Computed values

Calculations on the Ba-Ca-Zn compound BaCaZn (I4mm) with PET-OMAD-S (machine-learned potential) (remark: without LO-TO splitting) yield a highest zone-center phonon of 142 cm-1.